r²SCAN run on Sr2ZnGeSi2 in P63/mmc finished: Bader volume averaged over Sr sites = 19.7 Å3, Bader volume averaged over Zn sites = 19.6 Å3, Bader volume averaged over Ge sites = 30.0 Å3, Bader volume averaged over Si sites = 26.8 Å3
r²SCAN run on ScHf2As3 in C2/m finished: Bader volume averaged over Sc sites = 11.0 Å3, Bader volume averaged over Hf sites = 14.6 Å3, Bader volume averaged over As sites = 27.6 Å3
r²SCAN+U+rVV10 run on Ni(NH3)2Br2 in C2/m finished: Bader volume averaged over Ni sites = 10.7 Å3, Bader volume averaged over N sites = 14.4 Å3, Bader volume averaged over H sites = 3.6 Å3, Bader volume averaged over Br sites = 33.7 Å3
r²SCAN run on MgRuCuGa in F-43m finished: Bader volume averaged over Mg sites = 5.0 Å3, Bader volume averaged over Ru sites = 21.4 Å3, Bader volume averaged over Cu sites = 14.8 Å3, Bader volume averaged over Ga sites = 13.9 Å3
r²SCAN+rVV10 run on Cs3Te2S in P-62m finished: Bader volume averaged over Cs sites = 41.6 Å3, Bader volume averaged over Te sites = 53.7 Å3, Bader volume averaged over S sites = 36.1 Å3
r²SCAN run on CaIrO3 in P6322 finished: Bader volume averaged over Ca sites = 12.0 Å3, Bader volume averaged over Ir sites = 12.5 Å3, Bader volume averaged over O sites = 14.3 Å3
r²SCAN+rVV10 run on C19H17NS in P-1 finished: Bader volume averaged over C sites = 10.5 Å3, Bader volume averaged over H sites = 6.5 Å3, Bader volume averaged over N sites = 15.9 Å3, Bader volume averaged over S sites = 28.2 Å3
r²SCAN run on Ba2RhPdIn6 in Immm finished: Bader volume averaged over Ba sites = 30.4 Å3, Bader volume averaged over Rh sites = 22.8 Å3, Bader volume averaged over Pd sites = 22.8 Å3, Bader volume averaged over In sites = 29.2 Å3
r²SCAN+rVV10 run on Tl2HfI4Cl2 in C2/m finished: Bader volume averaged over Tl sites = 32.8 Å3, Bader volume averaged over Hf sites = 12.9 Å3, Bader volume averaged over I sites = 43.4 Å3, Bader volume averaged over Cl sites = 29.8 Å3
r²SCAN+U run on Li3Cr3SiO8 in R-3m finished: Bader volume averaged over Li sites = 2.9 Å3, Bader volume averaged over Cr sites = 7.7 Å3, Bader volume averaged over Si sites = 2.5 Å3, Bader volume averaged over O sites = 12.7 Å3
r²SCAN run on MnFeAs4 in P2/m finished: Bader volume averaged over Mn sites = 11.1 Å3, Bader volume averaged over Fe sites = 10.9 Å3, Bader volume averaged over As sites = 19.4 Å3
r²SCAN run on Na2Hg2OsO6 in C2/m finished: Bader volume averaged over Na sites = 8.0 Å3, Bader volume averaged over Hg sites = 27.5 Å3, Bader volume averaged over Os sites = 10.4 Å3, Bader volume averaged over O sites = 15.5 Å3
r²SCAN+U run on Ba3FeTa2O9 in C2/m finished: Bader volume averaged over Ba sites = 21.5 Å3, Bader volume averaged over Fe sites = 9.3 Å3, Bader volume averaged over Ta sites = 9.0 Å3, Bader volume averaged over O sites = 12.9 Å3
r²SCAN run on Sr2Pd3Ga4Al in P-4m2 finished: Bader volume averaged over Sr sites = 18.5 Å3, Bader volume averaged over Pd sites = 24.0 Å3, Bader volume averaged over Ga sites = 19.7 Å3, Bader volume averaged over Al sites = 13.5 Å3
r²SCAN+rVV10 run on C17H18N2S2 in P-1 finished: Bader volume averaged over C sites = 10.3 Å3, Bader volume averaged over H sites = 6.6 Å3, Bader volume averaged over N sites = 13.6 Å3, Bader volume averaged over S sites = 25.0 Å3
r²SCAN+rVV10 run on BaHI2 in C2/m finished: Bader volume averaged over Ba sites = 29.3 Å3, Bader volume averaged over H sites = 8.1 Å3, Bader volume averaged over I sites = 57.4 Å3
r²SCAN+U run on K2SrNp2O7 in I4/mmm finished: Bader volume averaged over K sites = 20.9 Å3, Bader volume averaged over Sr sites = 17.6 Å3, Bader volume averaged over Np sites = 15.0 Å3, Bader volume averaged over O sites = 16.3 Å3
r²SCAN run on IrCu3Zn in P21/m finished: Bader volume averaged over Ir sites = 18.0 Å3, Bader volume averaged over Cu sites = 11.1 Å3, Bader volume averaged over Zn sites = 11.4 Å3
r²SCAN+U run on AlNpF6 in Fm-3m finished: Bader volume averaged over Al sites = 3.0 Å3, Bader volume averaged over Np sites = 20.4 Å3, Bader volume averaged over F sites = 16.5 Å3
r²SCAN run on SrGa3Sn in Imm2 finished: Bader volume averaged over Sr sites = 20.7 Å3, Bader volume averaged over Ga sites = 22.5 Å3, Bader volume averaged over Sn sites = 31.0 Å3
r²SCAN+U+rVV10 run on Tl2MgMnCl6 in P21/c finished: Bader volume averaged over Tl sites = 29.8 Å3, Bader volume averaged over Mg sites = 5.4 Å3, Bader volume averaged over Mn sites = 11.0 Å3, Bader volume averaged over Cl sites = 28.1 Å3
r²SCAN+rVV10 run on K3YBi2S6 in C2/m finished: Bader volume averaged over K sites = 20.8 Å3, Bader volume averaged over Y sites = 14.7 Å3, Bader volume averaged over Bi sites = 22.0 Å3, Bader volume averaged over S sites = 32.6 Å3
r²SCAN+rVV10 run on Cs6OBr3 in R-3c finished: Bader volume averaged over Cs sites = 43.2 Å3, Bader volume averaged over O sites = 19.0 Å3, Bader volume averaged over Br sites = 47.6 Å3
r²SCAN+rVV10 run on In3Te in I4/mmm finished: Bader volume averaged over In sites = 26.2 Å3, Bader volume averaged over Te sites = 35.4 Å3
r²SCAN run on CdMnPa2O8 in C2 finished: Bader volume averaged over Cd sites = 13.7 Å3, Bader volume averaged over Mn sites = 7.3 Å3, Bader volume averaged over Pa sites = 15.0 Å3, Bader volume averaged over O sites = 12.2 Å3
r²SCAN run on PdAuF5 in C2/c finished: Bader volume averaged over Pd sites = 12.1 Å3, Bader volume averaged over Au sites = 20.8 Å3, Bader volume averaged over F sites = 14.0 Å3
r²SCAN run on Y6GeC2S3 in C2/m finished: Bader volume averaged over Y sites = 14.8 Å3, Bader volume averaged over Ge sites = 30.6 Å3, Bader volume averaged over C sites = 22.0 Å3, Bader volume averaged over S sites = 27.8 Å3
r²SCAN+rVV10 run on C11H14ClN3O3S in P-1 finished: Bader volume averaged over C sites = 9.8 Å3, Bader volume averaged over H sites = 4.1 Å3, Bader volume averaged over O sites = 18.0 Å3, Bader volume averaged over N sites = 12.9 Å3, Bader volume averaged over S sites = 22.6 Å3, Bader volume averaged over Cl sites = 34.6 Å3
r²SCAN run on Mg8Ag2Ga in Immm finished: Bader volume averaged over Mg sites = 8.3 Å3, Bader volume averaged over Ag sites = 53.3 Å3, Bader volume averaged over Ga sites = 49.3 Å3
r²SCAN run on Hf5FeSn3 in P63/mcm finished: Bader volume averaged over Hf sites = 16.6 Å3, Bader volume averaged over Fe sites = 18.0 Å3, Bader volume averaged over Sn sites = 27.7 Å3
r²SCAN run on U2Ir2Sn in P4/mbm finished: Bader volume averaged over U sites = 19.3 Å3, Bader volume averaged over Ir sites = 22.1 Å3, Bader volume averaged over Sn sites = 23.0 Å3
r²SCAN run on MgAuZn in P-62m finished: Bader volume averaged over Mg sites = 6.5 Å3, Bader volume averaged over Au sites = 31.1 Å3, Bader volume averaged over Zn sites = 15.7 Å3